DFT results

1. antiperovskite Ca3SnO, substitutional tellurium on the tin site, 1 out of 7: PET-MAD-S 1.6 (machine-learned potential) substitution energy -0.66 eV
2. cubic Ca2Rh (space group Fm-3m), (111) surface plane, 15.7 Å thick film: HSEsol electron work function 2.66 eV
3. tetragonal YScAgCu (space group P4mm), substitutional lithium on the copper site, 1 out of 8: HSE06 density of states N(E) averaged over approximately EF ± 0.4 eV 0.597 states/eV per atom
4. 4H-cadmium bromide, 2D form, N = 4 layers: HSE06+D3 conduction-band effective mass 0.29 m₀
5. orthorhombic MgCdTe2 (space group Fdd2): HSE06 conduction-band effective mass 0.15 m₀
6. ferroelectric lithium niobate (space group R3c), neutral fluorine interstitial, 40 atoms/cell: GW (G0W0@HSE06) (remark: doubtful) calculated widest band gap in the vicinity of the Fermi level 3.390 eV; vs experiment: undoped LiNbO3 (R3c): optical gap 3.85 eV (single crystal, congruent composition, absorption edge at 322 nm)
7. hexagonal MgZrSe2 (space group P63/mmc): PBEsol Debye temperature ΘD from the average sound velocity 372.2 K
8. tetragonal Sr2AgZn4Ga3 (space group P-4m2), neutral silver antisite on the zinc site (site 3 of 3), 30-atom cell, μi = μi(pure element): r²SCAN+rVV10 (remark: doubtful: it includes the strain energy of another functional's geometry) ΔEf 0.20 eV